{"compound": "MgCdPb2Sb4", "space_group": "I-4", "method": "PBEsol", "cell volume per atom [A^3/atom]": 35.9}
{"compound": "nickel thiogallate", "space_group": "C2/m, no. 12", "system": "uniaxially strained by -3% along [010]", "method": "rVV10", "net spin moment [μ_B/atom]": 0.00}
{"compound": "Pd5Ag3", "space_group": "Cmmm, no. 65", "method": "HSE06", "cell volume per atom [A^3/atom]": 15.9}
{"compound": "FeMn3B2", "space_group": "Fmm2, no. 42", "method": "LDA", "cell volume per atom [A^3/atom]": 8.3}